Compound & System & Theory & Remark & Result \\
\hline
amorphous Si4O5N2 & one H2 molecule, at one cell's bottleneck, in a ring of 7 Si, 3 N and 4 O atoms, centred 2.16 Å from the nearest atom of the undisturbed glass, closest contact H to O 2.17 Å & r2SCAN+rVV10 & not checked against measurements; a learned potential made the glass; the top is approximate, as no saddle converged & energy barrier for permeation from the gas phase to the highest saddle point on the most favourable path through the glass 0.65 eV; migration barrier from the lowest-energy site to the highest saddle point on the most favorable path through the glass 0.78 eV; zero-point energy correction to the permeation barrier 0.15 eV \\
hydrogenated a-SiCN containing 21 atom % H (Si₄₆N₃₂C₂₆H₂₈ supercell) & one H2O molecule, bottleneck site of one cell, centred 1.42 Å from the nearest atom of the original gas-free glass, encircled by 9 Si, 4 C and 5 N ring atoms, nearest contact hydrogen to hydrogen at 1.71 Å & PBE0-D3(BJ) on r2SCAN+rVV10 geometries & not checked against measurements; the glass is a bond-switching model; for the intact gas, which may also react with the glass & energy barrier for permeation from the gas phase to the highest saddle point on the most favourable path through the glass 1.20 eV; migration barrier from the lowest-energy site to the highest saddle point on the most favorable path through the glass 1.86 eV \\
non-crystalline HfSiO₄ & one Ne atom, single-cell bottleneck in a ring containing 3 hafnium, 2 silicon and 5 oxygen atoms, center-to-nearest-atom distance 2.01 Å in the pristine glass, closest approach 2.39 Å between Ne and O & r2SCAN+rVV10 & not checked against measurements; a learned potential made the glass & energy barrier for permeation from the gas phase to the highest saddle point on the most favourable path through the glass 0.75 eV; migration barrier from the lowest-energy site to the highest saddle point on the most favorable path through the glass 0.90 eV; zero-point energy correction to the permeation barrier 0.03 eV \\
SiO₂ (amorphous, densified) & one Ar atom, at one supercell's bottleneck, ringed by 8 Si and 8 O atoms and centred 1.71 Å from the nearest atom of the empty host, with a closest Ar–O contact of 2.52 Å & rev-vdW-DF2 on r2SCAN+rVV10 geometries & not checked against measurements; the glass is a bond-switching model & energy barrier for permeation from the gas phase to the highest saddle point on the most favourable path through the glass 2.26 eV; migration barrier from the lowest-energy site to the highest saddle point on the most favorable path through the glass 2.31 eV \\
non-crystalline Si₃N₄ & one He atom, at one supercell's bottleneck, ringed by 4 Si and 4 N atoms and centred 1.39 Å from the nearest atom of the empty host, with a closest He–N contact of 2.04 Å & r2SCAN+rVV10 & not checked against measurements; a learned potential made the glass & energy barrier for permeation from the gas phase to the highest saddle point on the most favourable path through the glass 2.21 eV; migration barrier from the lowest-energy site to the highest saddle point on the most favorable path through the glass 2.10 eV; zero-point energy correction to the permeation barrier 0.09 eV \\
BPSG oxide with atomic ratios B/Si = 3/14 and P/Si = 2/14 (simulation cell Si₂₈B₆P₄O₇₅) & one H2 molecule, one cell's bottleneck, ring composition 5 Si, 3 B, 2 P, 10 O, center 1.93 Å from the nearest unperturbed host atom, shortest guest–host distance 2.23 Å (H–O) & r2SCAN+rVV10 & not checked against measurements; the glass is a bond-switching model & energy barrier for permeation from the gas phase to the highest saddle point on the most favourable path through the glass 0.38 eV; migration barrier from the lowest-energy site to the highest saddle point on the most favorable path through the glass 0.54 eV; zero-point energy correction to the permeation barrier 0.15 eV \\
Si₄₄N₆₂H₂₆ supercell representing amorphous SiN:H with 20 at% H & one Ar atom, bottleneck site of one supercell, within a ring formed by 8 Si and 8 N atoms, centred 1.36 Å from the closest atom of the undistorted network, shortest contact Ar···H = 2.22 Å & r2SCAN+rVV10 & not checked against measurements; the glass is a bond-switching model & energy barrier for permeation from the gas phase to the highest saddle point on the most favourable path through the glass 2.63 eV; migration barrier from the lowest-energy site to the highest saddle point on the most favorable path through the glass 2.42 eV; zero-point energy correction to the permeation barrier 0.03 eV \\
amorphous carbon-doped silicon oxide (SiCOH) with a methyl/Si molar ratio of unity (represented by Si₂₂C₂₂O₃₃H₆₆) & one H2 molecule, bottleneck geometry for a single cell: centre to nearest atom of the empty glass 1.74 Å, shortest guest–glass separation H···H 2.20 Å & r2SCAN+rVV10 & not checked against measurements; the glass is a bond-switching model & energy barrier for permeation from the gas phase to the highest saddle point on the most favourable path through the glass 0.07 eV; migration barrier from the lowest-energy site to the highest saddle point on the most favorable path through the glass 0.16 eV; zero-point energy correction to the permeation barrier 0.05 eV \\
porous organosilicate glass (SiCOH) with a CH3:Si ratio of 2:3 (Si₂₇C₁₈O₄₅H₅₄ model) & one Xe atom, bottleneck of one cell, d(center–nearest atom) = 2.39 Å in the unperturbed host, guest–host d_min = 3.01 Å for Xe···H & PBE0-D3(BJ) on r2SCAN+rVV10 geometries & not checked against measurements; the glass is a bond-switching model; the gas only turns or shifts at the saddle; one of the path's saddles is unconfirmed, so the barrier may be too low; the top is approximate, as no saddle converged & energy barrier for permeation from the gas phase to the highest saddle point on the most favourable path through the glass -0.08 eV; migration barrier from the lowest-energy site to the highest saddle point on the most favorable path through the glass 0.22 eV \\
amorphous HfO2 & one He atom & r2SCAN on r2SCAN+rVV10 geometries & not checked against measurements; a learned potential made the glass; in some cells the top is approximate, as no saddle converged & median percolation barrier for permeation through 5 glass cells, each measured from the free gas 2.01 eV; median diffusion barrier over 5 cells (highest point on the lowest-barrier path through the glass, relative to the lowest-energy site) 1.59 eV \\
amorphous SiBCN network in which 8% of the atoms are hydrogen (simulation cell Si₂₈B₂₄N₅₄C₈H₁₀) & one H2 molecule, bottleneck site of one cell, centred 1.91 Å from the nearest atom of the original gas-free glass, encircled by 8 Si, 3 B and 11 N ring atoms, nearest contact hydrogen to hydrogen at 1.86 Å & r2SCAN+rVV10 & not checked against measurements; the glass is a bond-switching model; for the intact gas, which may also react with the glass & energy barrier for permeation from the gas phase to the highest saddle point on the most favourable path through the glass 0.31 eV; migration barrier from the lowest-energy site to the highest saddle point on the most favorable path through the glass 0.51 eV; zero-point energy correction to the permeation barrier 0.13 eV \\
amorphous SiOCN network in which 11% of the atoms are hydrogen (simulation cell Si₄₀O₄₀N₁₈C₁₀H₁₄) & one CH4 molecule, bottleneck site of one cell, centred 1.74 Å from the nearest atom of the original gas-free glass, encircled by 9 Si, 6 N and 3 O ring atoms, nearest contact hydrogen to hydrogen at 1.84 Å & r2SCAN on r2SCAN+rVV10 geometries & not checked against measurements; the glass is a bond-switching model & energy barrier for permeation from the gas phase to the highest saddle point on the most favourable path through the glass 1.52 eV; migration barrier from the lowest-energy site to the highest saddle point on the most favorable path through the glass 1.64 eV \\
phosphosilicate glass with one P to eight Si (modelled as Si32P4O74) & one CH4 molecule, at one cell's bottleneck, in a ring of 7 Si, 2 P and 9 O atoms, centred 1.8 Å from the nearest atom of the undisturbed glass, closest contact H to O 2.02 Å & rev-vdW-DF2 on r2SCAN+rVV10 geometries & not checked against measurements; the glass is a bond-switching model & energy barrier for permeation from the gas phase to the highest saddle point on the most favourable path through the glass 1.69 eV; migration barrier from the lowest-energy site to the highest saddle point on the most favorable path through the glass 1.96 eV \\
a-SiO₂ with OH:Si = 1:6 (Si₃₆O₇₅H₆ cell) & one HF molecule, at one supercell's bottleneck, ringed by 9 Si and 9 O atoms and centred 2.14 Å from the nearest atom of the empty host, with a closest H–O contact of 1.54 Å & r2SCAN on r2SCAN+rVV10 geometries & not checked against measurements; the glass is a bond-switching model & energy barrier for permeation from the gas phase to the highest saddle point on the most favourable path through the glass 0.41 eV; migration barrier from the lowest-energy site to the highest saddle point on the most favorable path through the glass 0.84 eV \\
hydrogenated amorphous silicon carbonitride (SiCN:H) with 39% H (modelled as Si36N22C28H54) & one HCl molecule, at one cell's bottleneck, centred 0.97 Å from the nearest atom of the undisturbed glass, closest contact H to H 1.86 Å & PBE0-D3(BJ) on r2SCAN+rVV10 geometries & not checked against measurements; the glass is a bond-switching model; for the intact gas, which may also react with the glass; the gas reacts beyond the saddle; one of the path's saddles is unconfirmed, so the barrier may be too low; the top is approximate, as no saddle converged & energy barrier for permeation from the gas phase to the highest saddle point on the most favourable path through the glass 0.60 eV; migration barrier from the lowest-energy site to the highest saddle point on the most favorable path through the glass 0.99 eV \\
non-crystalline Nb₂O₅ & one Ne atom & rev-vdW-DF2 on r2SCAN+rVV10 geometries & not checked against measurements; a learned potential made the glass; in some cells the top is approximate, as no saddle converged & median percolation barrier for permeation through 5 glass cells, each measured from the free gas 0.95 eV; median diffusion barrier over 5 cells (highest point on the lowest-barrier path through the glass, relative to the lowest-energy site) 1.05 eV \\
non-crystalline SiC hydrogenated to 42 at.% H (cell formula Si₄₀C₄₄H₆₀) & one NH3 molecule, permeation bottleneck of one glass cell, within a ring comprising 9 silicon and 9 carbon atoms, nearest atom of the undisturbed matrix 1.17 Å from the centre, shortest contact 1.51 Å, H to H & PBE0-D3(BJ) on r2SCAN+rVV10 geometries & not checked against measurements; the glass is a bond-switching model; a lower path may be missing & energy barrier for permeation from the gas phase to the highest saddle point on the most favourable path through the glass 1.59 eV; migration barrier from the lowest-energy site to the highest saddle point on the most favorable path through the glass 1.85 eV \\
fluorosilicate glass (SiOF) with 7% F (modelled as Si36F8O68) & one H2 molecule, at one cell's bottleneck, in a ring of 8 Si and 8 O atoms, centred 2.4 Å from the nearest atom of the undisturbed glass, closest contact H to O 2.51 Å & PBE0-D3(BJ) on r2SCAN+rVV10 geometries & not checked against measurements; the glass is a bond-switching model & energy barrier for permeation from the gas phase to the highest saddle point on the most favourable path through the glass 0.10 eV; migration barrier from the lowest-energy site to the highest saddle point on the most favorable path through the glass 0.23 eV \\
non-crystalline silicon oxycarbide containing 9 atom % C but no H (simulation cell Si₄₂C₁₀O₆₄) & one H2 molecule & r2SCAN+rVV10 & not checked against measurements; the glass is a bond-switching model & median percolation barrier for permeation through 5 glass cells, each measured from the free gas 0.13 eV; ZPE-corrected permeation barrier (highest point on the lowest-barrier path through the glass, relative to the free gas, median of 5 cells) 0.25 eV; median diffusion barrier over 5 cells (highest point on the lowest-barrier path through the glass, relative to the lowest-energy site) 0.26 eV; diffusion activation barrier E_D with zero-point vibrational energy (deepest well to the highest point on the easiest path through the amorphous matrix, median for 5 cells) 0.33 eV \\
methyl-terminated OSG (SiCOH) with Me/Si ≈ 0.33 (Si₃₀C₁₀O₅₅H₃₀ cell) & one HF molecule & PBE0-D3(BJ) on r2SCAN+rVV10 geometries & not checked against measurements; the glass is a bond-switching model; in some cells a lower path may be missing, or the gas only turns or shifts at the saddle & median percolation barrier for permeation through 5 glass cells, each measured from the free gas -0.12 eV; median diffusion barrier over 5 cells (highest point on the lowest-barrier path through the glass, relative to the lowest-energy site) 0.39 eV \\
a-C:H with 36 at.% H (modeled as C₉₆H₅₄) & one HF molecule, passing through one cell's bottleneck, a ring of 24 C, centre 1.69 Å from the closest atom of the undisturbed matrix, closest approach of H to C 1.76 Å & r2SCAN on r2SCAN+rVV10 geometries & not checked against measurements; the glass is a bond-switching model & energy barrier for permeation from the gas phase to the highest saddle point on the most favourable path through the glass 0.31 eV; migration barrier from the lowest-energy site to the highest saddle point on the most favorable path through the glass 0.75 eV \\
organosilicate glass (SiCOH) with CH2 as a quarter of its bridges (modelled as Si32C16O48H32) & one H2 molecule & PBE0-D3(BJ) on r2SCAN+rVV10 geometries & not checked against measurements; the glass is a bond-switching model; in some cells the top is approximate, as no saddle converged & median percolation barrier for permeation through 5 glass cells, each measured from the free gas 0.21 eV; median diffusion barrier over 5 cells (highest point on the lowest-barrier path through the glass, relative to the lowest-energy site) 0.36 eV \\
non-crystalline TiO₂ & one He atom, at one supercell's bottleneck, ringed by 6 Ti and 6 O atoms and centred 1.34 Å from the nearest atom of the empty host, with a closest He–O contact of 2.02 Å & r2SCAN on r2SCAN+rVV10 geometries & not checked against measurements; a learned potential made the glass; bonds of the glass change & energy barrier for permeation from the gas phase to the highest saddle point on the most favourable path through the glass 1.53 eV; migration barrier from the lowest-energy site to the highest saddle point on the most favorable path through the glass 1.38 eV \\
non-crystalline Si₂N₂O & one Ne atom, single-cell bottleneck in a ring containing 6 silicon, 5 nitrogen and 1 oxygen atoms, center-to-nearest-atom distance 1.92 Å in the pristine glass, closest approach 2.19 Å between Ne and O & PBE0-D3(BJ) on r2SCAN+rVV10 geometries & not checked against measurements; a learned potential made the glass & energy barrier for permeation from the gas phase to the highest saddle point on the most favourable path through the glass 1.44 eV; migration barrier from the lowest-energy site to the highest saddle point on the most favorable path through the glass 1.55 eV \\